## α-cristobalite SiO2(101) with 4.9 single silanols per nm², O atom (in C4H10AlO4; bonded to C and O; accepting an H bond from O) of the adsorbed product of the step O-AlMe(OiPr)* + O3 → O-Al(OiPr)(OOOMe)* (earlier: AlMe2(OiPr) monomer binds at O-H and loses Me as CH4), coverage 0.61 per nm²
r²SCAN ΔSCF on r²SCAN+rVV10 geometries results
remark: not checked against measurements; the product may have lower forms; less sure, as electrons probably drifted into a level that the hole pulls down
O 1s core-level shift with respect to O bound to another O in gaseous O<sub>3</sub>: -2.11 eV
final-state relaxation contribution to the O 1s chemical shift referenced to O bonded to O in the free O<sub>3</sub> molecule: -1.87 eV

## Cu (Fm-3m, No. 225), W solute atom at the (111) surface, (557) vicinal, no reconstruction, ⟨110⟩/{100} steps, terrace width 12.4 Å, W terrace adatom (hcp hollow), W–W separation 7.6 Å along the step direction
GGA-PBEsol results
remark: not checked against measurements; on a coarse k-mesh
site energy referenced to the most favourable on-terrace adatom site: 0.04 eV

## adsorbed CH<sub>3</sub>O layer on the Si-terminated (210) surface of TiSi (lattice constants b < c < a), supercell area of 0.97 nm²
r²SCAN+rVV10//rev-vdW-DF2 results
remark: not checked against measurements
average formation energy ΔE<sub>form</sub> per adsorbed species at 1.0 adsorbates/nm², with gaseous CH<sub>4</sub>, H<sub>2</sub>O and H<sub>2</sub> as references: -0.02 eV
average formation energy ΔE<sub>form</sub> per adsorbed species at 2.1 adsorbates/nm², with gaseous CH<sub>4</sub>, H<sub>2</sub>O and H<sub>2</sub> as references: -0.03 eV
average formation energy ΔE<sub>form</sub> per adsorbed species at 3.1 adsorbates/nm², with gaseous CH<sub>4</sub>, H<sub>2</sub>O and H<sub>2</sub> as references: 0.00 eV
average formation energy ΔE<sub>form</sub> per adsorbed species at 4.1 adsorbates/nm², with gaseous CH<sub>4</sub>, H<sub>2</sub>O and H<sub>2</sub> as references: 0.01 eV
average formation energy ΔE<sub>form</sub> per adsorbed species at 6.2 adsorbates/nm², with gaseous CH<sub>4</sub>, H<sub>2</sub>O and H<sub>2</sub> as references: 0.07 eV
average formation energy ΔE<sub>form</sub> per adsorbed species at 8.2 adsorbates/nm², with gaseous CH<sub>4</sub>, H<sub>2</sub>O and H<sub>2</sub> as references: 0.19 eV

## HfO<sub>2</sub>(-111) (monoclinic, hydroxylated, 2.3 terminal OH nm⁻² + 2.3 bridging OH nm⁻²), surface Hf atom (bonded to 6 O, and to O of the adsorbate; 1.6 Å below the adsorbate-free surface's top heavy atom) beside the adsorbed product of the step O-Hf(C5H5)(NMe2)2* + H2O → O-Hf(C5H5)(NMe2)(OH)* + HNMe2 (earlier: HfCp(NMe2)3 binds at O-H and loses NMe2 as HNMe2), at a coverage of 0.76/nm²
HSE06 ΔSCF on r²SCAN+rVV10 geometries results
remark: its lab check passed, but had no case like this; the product may have lower forms; less sure for a transition metal in a compound
Hf 4f7/2 core-level shift with respect to the substrate line: 0.18 eV

## single Mo adatom on a coherently strained Au bilayer on a substrate of Ru(0001)
r²SCAN+rVV10 results
remark: the added element's arrangement is assumed
closest Au separation at the diffusion saddle point (lowest-barrier hop): 2.77 Å
h<sub>TS</sub> of the easiest hop (zero at the clean surface's outermost atom): 2.14 Å
atoms-in-molecules (AIM) charge at the saddle point of the minimum-barrier hop: 0.72 e
magnitude of the adatom's Hirshfeld magnetic moment (spin only) at the easiest hop's transition state: 4.23 μB

## bare Rh(111), surface Rh atom (bonded to 9 Rh, and to Si of the adsorbate; 0.1 Å above the adsorbate-free surface's top heavy atom) beside reacted SiCl4 (split into Cl3Si (on Rh) and Cl (on Rh)), coverage 1.01 per nm²
PBEsol ΔSCF on r²SCAN+rVV10 geometries results
remark: its lab check passed, but had no case like this; other products may be lower
Rh 3d5/2 core-level binding energy relative to E<sub>F</sub> (calibrated against one experimental peak): 307.13 eV
Rh 3d5/2 core-level shift with respect to the substrate line: -0.08 eV

## the gas-phase dissociative electron attachment e⁻ + CH2OH → HCHO + H⁻, parent molecule: hydroxymethyl radical
ωB97M-V//ωB97X-D3(BJ) results
remark: not checked against measurements
thermochemical onset at 0 K: 0.49 eV

## the gas-phase reaction Rh(EtCp)(cod) + NH3 → Rh(NH2)(cod) + EtCpH, cod: 1,5-cyclooctadiene
PBE0-D3(BJ) results
remark: not checked against measurements
heat of reaction at 298 K (ΔH, negative if exothermic): 209.2 kJ/mol
ΔS<sub>rxn</sub> at 298 K and 1 bar: 54 J/(mol K)

## low-density a-InGaZnO<sub>4</sub> (ρ = 5.53 g/cm³), In atom (neighbours O at 2.02, 2.03, 2.05, 2.21 and 2.44 Å; nearest metal Ga at 3.14 Å; 4.86 Å from the defect) at an O vacancy (charge +1; the missing O was bonded to 2 In and 2 Ga; nearest metals Ga at 1.9 Å, In at 2.1 Å, Ga at 2.5 Å, In at 2.6 Å and Ga at 3.4 Å)
r²SCAN results
remark: a learned potential made the glass; this form is never the stable one in HSE06
N<sub>s</sub>↑ − N<sub>s</sub>↓ in the atom's PAW sphere: 0.004 electrons
p-electron spin moment of the atom within its PAW sphere: 0.003 electrons
d-orbital spin population in the atom's PAW sphere: 0.000 electrons

## amorphous MgSiO3, reaction Si-O + NH3 → Si-NH2 + H-O of one molecule with one Si-O bond, at one 1.65 Å bond picked for a low transition state, with the attacked Si bonded to 4 O, and the leaving O to 1 Si and 2 Mg at angles of 93° and 113° to the bond
r²SCAN+rVV10 results
remark: barely checked against measurements; a learned potential made the glass; other bonds change too; probably about 0.2 eV too low, to judge by coupled cluster on molecules; the search is unsure in glasses with a metal; the highest of 2 saddles
barrier height ΔE‡ relative to the infinitely separated molecule and glass: 0.93 eV

## the gas-phase ion-pair formation e⁻ + W(CO)2(N2) → W(CO)2⁻ + N2⁺ + e⁻
PBE0-D3(BJ)//ωB97X-D3(BJ) results
remark: not checked against measurements
thermochemical onset at 0 K: 15.65 eV

## amorphous Si3N4 with 4.3 NH2 and 4.3 NH per nm², inhibitor layer of CF3C2H4SH (bound by CF3C2H4SH + NH2* → C3H4SF3* + NH3), 1.16 nm² cell
r²SCAN+rVV10 results
remark: this method missed its lab check on layers' densities and losses; one patch of a glass that a learned potential made; the slab has a lower form; this layer may not form
reaction energy per molecule for raising the grafting density from 0 to 0.9 nm⁻²: -0.42 eV
reaction energy per molecule for raising the grafting density from 0.9 to 1.7 nm⁻²: -0.36 eV
reaction energy per molecule for raising the grafting density from 1.7 to 2.6 nm⁻²: -0.37 eV
reaction energy per molecule for raising the grafting density from 2.6 to 3.4 nm⁻²: 0.03 eV
reaction energy per molecule for raising the grafting density from 3.4 to 4.3 nm⁻²: 0.47 eV